First-principles data

At the r²SCAN level, the (101) surface of YRu4Sn6 (I-42m) (ending in half a plane of YSn over Sn) shows an outward relaxation of surface Sn atoms relative to the slab center of -0.07 Å and an outward relaxation of surface Y atoms relative to the slab center of -0.53 Å. According to r²SCAN+U, a random alloy of V0.75Mn0.25O2 (Pnma) has a mixing enthalpy ΔH$_{mix}$ of -13.8 meV atom⁻¹, a ΔH$_{mix}$/[x(1 − x)] of -0.220 eV per shared site, a net spin magnetization of 0.50 μ_B/atom, a theoretical density of 4.36 g/cc and a V/V$_{Vegard}$ − 1 of 1.4 %. At the r²SCAN level, the (100) surface of Ho3Pt (Pnma) (ending in Ho over Pt) shows a surface formation energy of 1.23 J/m². At the HSE level, the point defect F$_\text{O}$ in beta-tantalum oxynitride (#14) shows a donor level (+/0) above E$_{v}$ of 3.13 eV and a donor level (+/0) below E$_{c}$ of 0.02 eV. According to r²SCAN with HSE06 band edges, Al on Mg's site in geikielite (MgTiO3) (R-3) (remark: further charges may be stable) has a donor level (+/0) above E$_{v}$ of 4.34 eV and a donor level (+/0) below E$_{c}$ of 0.97 eV. At the HSE level, β-bismuth tetratitanate(010) surface (Bi$_{2}$Ti$_{4}$O$_{11}$-terminated, with Bi$_{2}$Ti$_{4}$O$_{11}$ beneath, from the bulk band edges) shows an electron affinity of 3.25 eV. According to r²SCAN with HSE06 band edges, Zn vacancy in ilmenite-type ZnGeO3 (R-3) (in the growth that favours it most) has a formation energy at the VBM for charge state +2 of 1.76 eV, a formation energy at the VBM for charge state +1 of 3.36 eV, a formation energy at the VBM for charge state 0 of 4.66 eV, a formation energy at the VBM for charge state -1 of 5.42 eV and a formation energy at the VBM for charge state -2 of 6.96 eV. According to HSE, O$_{5}$SiV$_{2}$(001) surface (#70) (terminated by half a layer of V, with 2 O beneath, from the bulk band edges) has an electron affinity of 3.17 eV.